Computed values

## Pd5SnP (P4/mmm)
SevenNet-0 (machine-learned potential) results
atomic volume: 16.0 Å3/atom

## Zr$_6$InGa$_2$N$_3$ (C2/m)
DFT (PBEsol) results
formation energy per atom: -1.22 eV per atom

## CoPt$_2$Cu (P4/mmm)
WC results
D(E) averaged from about 0.2 eV below to about 0.2 eV above E$_F$: 0.742 states/eV per atom
⟨v$_F$⟩: 4.285 10⁵ m/s
near-E$_F$ spin polarization: -45.73 %
largest atomic spin magnetic moment: 1.989 μB

## ordered In$_{0.25}$Ga$_{0.5}$Al$_{0.25}$As (P-4m2)
PET-OMAD-S (machine-learned potential) results
atomic volume: 24.1 Å3/atom

## LiLa$_2$CuO$_2$S$_2$ (P-4m2), +1.6% biaxial strain in the (100) plane, other dimensions held
r2SCAN+D4 results
remark: without LO-TO splitting
ω$_{max}$(Γ): 480 cm⁻¹

## Te$_2$As$_2$S (R-3m), at 4 GPa
r2SCAN+D3(BJ) results
atomic volume: 23.4 Å3/atom

## rock-salt VC, +1.12% shear strain between [110] and [001]
PET-OMat-S (machine-learned potential) results
remark: without LO-TO splitting
ω$_{max}$(Γ): 565 cm⁻¹

## Sr$_5$MgS$_6$ (C2/m), +2.4% uniaxial strain along [010], other dimensions held
HSE06 hybrid DFT results
softest optical mode frequency at q = 0 (negative if unstable): 41.63 cm⁻¹

## Mg3Zn3S5Se (P3m1)
r2SCAN+D3(BJ) results
electron effective mass m*: 0.22 m0

## CuGaC$_4$N$_4$ (P-43m), +0.75% uniaxial strain along [111]
r2SCAN meta-GGA results
E$_{strain}$: 0.056 meV atom⁻¹
uniaxial stress (tension positive): 0.125 GPa

## Sc$_3$MoSn$_2$N$_2$ (P3m1)
MACE-MPA-0 (machine-learned potential) results
formation energy per atom: -1.00 eV per atom

## La$_2$Y$_2$O$_4$TeSe (Amm2)
HSE06 hybrid DFT results
calculated band-gap energy: 2.85 eV